LaBCrO₅ (P3₁, No. 144)
functional: r2SCAN
largest spin moment on one atom: 1.890 μB